First-principles data

Ca3MoO6 (space group R-3, rhombohedral) / r²SCAN / proportion of the positive part of the thermal expansion coefficient α at 300 K cancelled by phonons with Grüneisen parameter γ < 0, from the r2SCAN functional: 3 % / direction-averaged CLTE at 300 K (full QHA with r2SCAN): 8.6 ppm/°C
Nb2CuSi2 (space group Immm), (121) surface / r²SCAN / workfunction: 4.34 eV
O2Sc2Sr (space group I4/mmm, tetragonal) / GGA-PBEsol / modulus of rigidity (G): 24 GPa / E: 61 GPa
Mn4Fe2Ga3 (space group I4/mmm) / r²SCAN / average volume per atom: 13.7 Å³ per atom
NaRbSnTe5 (space group I4/mcm, tetragonal) / r²SCAN+rVV10 / net magnetic moment μ: 0.00 Bohr magnetons per atom
Hf5Sb2Zn (space group I4/mcm, tetragonal) / r²SCAN, with independent particles / film k at 365 nm: 1.81 / thin-film refractive index (n) at λ = 365 nm: 2.77
rutile titania (space group P42/mnm, tetragonal) / evGW0 from r²SCAN / Eg^dir (evGW₀): 3.75 eV; vs measured: smallest direct gap = 3.2 eV (rutile)
Mg2Te3Zn (space group Cc, monoclinic) / first-order quasi-harmonic phonons in HSE06 (with r²SCAN's k-mesh correction) / HSE06 volume at 300 K including vibrational effects: 32.37 Å³ per atom / degree of cancellation of the positive part of the thermal expansion by negative-γ phonon modes at 300 K with the HSE06 hybrid functional: 34 %